Calculated properties

When PtTe2 (platinum ditelluride) in Cmcm is calculated with r2SCAN+rVV10, the total DOS at the Fermi energy calculated with SOC is 0.34 per eV per atom. When K2TlVO4 in Pmmn is calculated with DFT-r2SCAN, the a-axis electron effective mass is 0.81 m₀, the electron mass parallel to the c-axis is 1.3 m₀ and the electron effective mass along b is 6.4 m₀. We ran DFT-r2SCAN on Mg4ZnIn7 in P-3m1 and found that its ε2 at 0.5 eV excluding the intraband (Drude) term is 143, its ε2 at 0.75 eV excluding the intraband (Drude) term is 79, its ε2 at 1 eV excluding the intraband (Drude) term is 58, its ε2 at 1.25 eV excluding the intraband (Drude) term is 64, its ε2 at 1.5 eV excluding the intraband (Drude) term is 42 and its ε2 at 2 eV excluding the intraband (Drude) term is 23. We ran r2SCAN + SOC on Al2Te2IBr in Cm and found that its magnitude of the valence-band spin splitting is 14 meV, its valence-band spin-splitting strength αv is 0.33 eV Å and its spin-splitting energy ΔE (CB) is 0.00 meV. We ran r2SCAN+rVV10 on Ca2LaN in P4/nmm and found that its shortest Ca–N distance is 2.43 angstrom, its shortest La–N distance is 2.45 angstrom and its shortest Ca–Ca distance is 3.81 angstrom. We ran DFT-r2SCAN on TaNb12Bi3 in Pmmm and found that its mean atomic volume is 19.0 Å^3/atom. We ran DFT-HSE06 on FeAl2Cl8 in C2/m and found that its computed direct band gap is 4.07 eV. When La2Ni3RuAs4 in P-4m2 is calculated with DFT-r2SCAN, the La-site Vzz is 2.14 ×10²¹ V/m², the ηQ(La) is 0.31, the absolute value of the nuclear quadrupole coupling constant of lanthanum is 10.7 MHz, the max. NQR freq. (La) is 2.27 MHz, the Ru-site Vzz is -7.77 ×10²¹ V/m² and the ηQ(Ru) is 0.00. When SrLa2P in R-3m is calculated with r2SCAN+rVV10, the width of the photon-energy range with hyperbolic dispersion is 0.00 eV and the interband ε2 averaged over 800–2500 nm is 25. We ran r2SCAN+rVV10 on Ba2NCl in R-3m and found that its energy offset between the first and second valence bands is 0.23 eV. When CsLiPuBr6 in P-31c is calculated with r2SCAN+U, the average Bader volume of Cs is 40.2 Å³, the average Bader volume of Li is 4.1 Å³, the average Bader volume of Pu is 19.2 Å³ and the average Bader volume of Br is 41.8 Å³. We ran DFT-r2SCAN on SrAg2AuIn in Imm2 and found that its plasma frequency ωp is 5.32 eV, its square root of the mean-square Fermi velocity is 9.00 ×10⁵ m/s, its figure of merit ρ0λ is 16.0 ×10⁻¹⁶ Ω m², its smallest principal plasma frequency is 4.69 eV, its largest principal plasma frequency is 5.74 eV and its product of bulk resistivity and mean free path (ρ0λ) along the optimal axis is 14.0 ×10⁻¹⁶ Ω m².